Computed values

rhombohedral InMgSb (space group R3m), -2.4% biaxial strain in the (0001) plane / PET-OMat-S (machine-learned potential) / average volume per atom 28 Å^3/atom
tetragonal Br<sub>5</sub>HfITl<sub>2</sub> (space group I4mm) / rev-vdW-DF2 / energy at which optical absorption first reaches 10 per micrometre 2.827 eV / reflectance at 589 nm 19.93 % / refractive index at 589 nm 2.613 / extinction coefficient k at 589 nm 0.000 / refractive index at 193 nm 1.591 / extinction coefficient k at 193 nm 1.393
tetragonal AuK<sub>3</sub>O<sub>2</sub>TeTl<sub>2</sub> (space group P-4m2) / HSE06 / E<sub>f</sub> -0.8 eV per atom
monoclinic HfO<sub>4</sub>W (space group C2/m) / HSE06 / calculated E<sub>g</sub> (direct) 0.812 eV
tetragonal ordered MnAl<sub>0.5</sub>In<sub>0.5</sub> (space group P4/mmm) / PBEsol+DMFT / maximum dynamically screened moment of a d shell in the paramagnetic state 3.187 μ_B / highest instantaneous on-site magnetic moment of the d electrons 3.408 μ_B
tetragonal AgCo<sub>4</sub> (space group I4/m) / PBEsol+DMFT / maximum dynamically screened moment of a d shell in the paramagnetic state 1.003 μ_B / highest instantaneous on-site magnetic moment of the d electrons 1.667 μ_B / effective mass enhancement 2.820
orthorhombic AgLa<sub>2</sub>Pd<sub>2</sub> (space group Cmmm) / MACE-MPA-0 (machine-learned potential) / lowest optical phonon frequency at Γ (imaginary shown as negative) 51.77 cm^-1
tetragonal GaIr<sub>4</sub>Sc<sub>5</sub> (space group P4/mmm) / r2SCAN / D<sub>calc</sub> 10.37 g/cm^3 / mean nearest-neighbor separation 2.789 angstrom / cell parameter a 3.234 angstrom / unit-cell edge length c 16.28 angstrom / average Ir-site bond length (8 nearest neighbors) 2.793 angstrom